Computed values

Within OFR2, GdHO2 [P2_1/m, no. 11] is found to have a net spin moment of 1.75 μB per atom.

Li3Au8 [C2/m, no. 12] (lattice fixed to that of Pd3Au8) was studied in MS-PBEl, where its electronic density of states near the Fermi level (within about 0.4 eV) equals 0.260 states/eV per atom.

Within DFT (PBEsol), SnGe4C [Cm] is found to have an E_form of 0.37 eV/atom.

Gd3Fe5O12 [Ia-3d] was studied in mTASK, where its net spin moment equals 2.30 μB per atom. Experiment gives Gd3Fe5O12 (Ia-3d) a saturation moment per atom of 0.8 μB (garnet, 0 K).

UFeAl [P-62m] was studied in mBEEF (remark: doubtful: it includes the strain energy of another functional's geometry), where its E_form equals -0.01 eV/atom. Experiment gives it a formation enthalpy of -74.1 kJ/mol (high-temperature calorimetry).

Ca4Ni4Cd [C2/m, no. 12] was studied in DFT (PBEsol), where its lowest q = 0 optical phonon frequency ν_opt (minus sign if imaginary) equals 75.18 cm⁻¹.

Ta6MoW4Ni [Imm2] was studied in DFT (PBEsol), where its electronic density of states near the Fermi level (within about 0.4 eV) equals 0.711 states/eV per atom.

Within DFT (PBEsol), Y2IrNi3 [R-3m] is found to have a volume of 15.4 Å^3/atom.

In2Ga2STe5 [Cm, no. 8] was studied in DFT (r2SCAN), where its volume equals 33.0 Å^3/atom.

InAuAs2 [C2/m, no. 12] (+1.6% isotropic strain within the (001) plane) was studied in PET-OMat-S (machine-learned potential), where its volume equals 23.5 Å^3/atom.

Within MN15-L, C11H8BrN3O [P-1, no. 2] (at 3 GPa) is found to have a calculated Eg^dir of 2.544 eV.

Within PBEsol0, ferroelectric LiTaO3 (strained +2.25% in shear between [0001] and [11-20]) is found to have a calculated electronic band gap of 5.97 eV. Experiment gives unstrained LiTaO3 (R3c) a band gap of 4.7 eV.

Within HSE06+D3(BJ), TlGeS3 [P-31m, no. 162] is found to have a volume of 22.0 Å^3/atom.

wolframite-type NiMoO4 (moments aligned ↑↑↓) was studied in TASK, where its net spin moment equals 0.11 μB per atom.

Within DFT (r2SCAN), HfV3C3Si [R3m, no. 160] is found to have an E_form of -0.61 eV/atom.

Within DFT (PBEsol), Co8Fe4AlSi3 [Pm-3m, no. 221] ((001) plane strained biaxially by +3%, remaining dimensions unchanged) is found to have a mean distance to the closest neighbouring atom of 2.440 Å, a distance from iron to the closest atom in its first coordination shell of 2.422 Å and a d_max from Fe to its first coordination shell of 2.475 Å.